First-principles data

formula & symmetry & method & electronic density of states near the Fermi level (within about 0.2 eV) [states/eV per atom] \\
\hline
Y₃ScC₂S₂ & P3m1, No. 156 & DFT (LDA) & 0.056 \\
Hf₃InN & Pmmm, No. 47 & DFT (LDA) & 0.642 \\